DFT results

GaSb₄P₂As₃ (space group No. 119) by DFT (r2SCAN) → cell volume per atom 27.9 Å3/atom
Heusler MnNi₂Al by DFT (r2SCAN) → cell volume per atom 12.0 Å3/atom
NaAlAsH (space group P63mc) by r²SCAN+D3(BJ) → cell volume per atom 18.2 Å3/atom
ordered Mg₀.₂₅Zn₀.₇₅SnAs₂ (space group No. 1) by r²SCAN+rVV10 → cell volume per atom 25.6 Å3/atom